First-principles data

r2SCAN predicts that Ag2O3Se (P2_1/c, #14) has an Ag-projected mean phonon frequency of 75 cm⁻¹, a Se-projected mean phonon frequency of 241 cm⁻¹ and an O-projected mean phonon frequency of 380 cm⁻¹. r²SCAN+U predicts that BaMn3O14P4 (P2_1/c, #14) has a Ba-projected mean phonon frequency of 96 cm⁻¹, a Mn-projected mean phonon frequency of 185 cm⁻¹, a P-projected mean phonon frequency of 638 cm⁻¹ and an O-projected mean phonon frequency of 509 cm⁻¹. r²SCAN+rVV10 predicts that BiIn2Te4 (P4/nnc, #126) has a Bi-projected mean phonon frequency of 68 cm⁻¹, an In-projected mean phonon frequency of 114 cm⁻¹ and a Te-projected mean phonon frequency of 96 cm⁻¹. r2SCAN predicts that B6O18SnSr7 (R-3, #148) has a Sr-projected mean phonon frequency of 133 cm⁻¹, a Sn-projected mean phonon frequency of 214 cm⁻¹, a B-projected mean phonon frequency of 896 cm⁻¹ and an O-projected mean phonon frequency of 466 cm⁻¹. r2SCAN gives Cu2GaSr (R-3m, #166) a Sr-projected mean phonon frequency of 93 cm⁻¹, a Cu-projected mean phonon frequency of 146 cm⁻¹ and a Ga-projected mean phonon frequency of 144 cm⁻¹. r²SCAN+U+rVV10 gives rhombohedral CrI3 a Cr-projected mean phonon frequency of 208 cm⁻¹ and an I-projected mean phonon frequency of 89 cm⁻¹. r2SCAN gives ErLiO8W2 (P2/c, #13) a Li-projected mean phonon frequency of 290 cm⁻¹, an Er-projected mean phonon frequency of 125 cm⁻¹, a W-projected mean phonon frequency of 197 cm⁻¹ and an O-projected mean phonon frequency of 474 cm⁻¹. r²SCAN+rVV10 predicts that Ag3CrSe4 (P-43m, #215) has an Ag-projected mean phonon frequency of 87 cm⁻¹, a Cr-projected mean phonon frequency of 225 cm⁻¹ and a Se-projected mean phonon frequency of 144 cm⁻¹. r²SCAN+rVV10 gives NdRbSe2 (R-3m, #166) a Rb-projected mean phonon frequency of 81 cm⁻¹, a Nd-projected mean phonon frequency of 106 cm⁻¹ and a Se-projected mean phonon frequency of 126 cm⁻¹. r2SCAN predicts that O8Ru2Sr (R-3, #148) has a Sr-projected mean phonon frequency of 111 cm⁻¹, a Ru-projected mean phonon frequency of 254 cm⁻¹ and an O-projected mean phonon frequency of 385 cm⁻¹. r2SCAN gives Ba2Mg3Si4 (C2/m, #12) a Ba-projected mean phonon frequency of 90 cm⁻¹, a Mg-projected mean phonon frequency of 216 cm⁻¹ and a Si-projected mean phonon frequency of 235 cm⁻¹. r2SCAN gives P2Ru2Y (I4/mmm, #139) an Y-projected mean phonon frequency of 135 cm⁻¹, a Ru-projected mean phonon frequency of 194 cm⁻¹ and a P-projected mean phonon frequency of 321 cm⁻¹. r²SCAN+rVV10 predicts that Br2Sr (Pnma, #62) has a Sr-projected mean phonon frequency of 110 cm⁻¹ and a Br-projected mean phonon frequency of 96 cm⁻¹. r2SCAN predicts that O8Sn3Zn2 (P6_3mc, #186) has a Zn-projected mean phonon frequency of 168 cm⁻¹, a Sn-projected mean phonon frequency of 209 cm⁻¹ and an O-projected mean phonon frequency of 457 cm⁻¹. r²SCAN+rVV10 predicts that CsErSe3Zn (Cmcm, #63) has a Cs-projected mean phonon frequency of 58 cm⁻¹, an Er-projected mean phonon frequency of 101 cm⁻¹, a Zn-projected mean phonon frequency of 144 cm⁻¹ and a Se-projected mean phonon frequency of 141 cm⁻¹. r2SCAN predicts that BaO5Tm2Zn (Pnma, #62) has a Ba-projected mean phonon frequency of 105 cm⁻¹, a Tm-projected mean phonon frequency of 143 cm⁻¹, a Zn-projected mean phonon frequency of 203 cm⁻¹ and an O-projected mean phonon frequency of 386 cm⁻¹.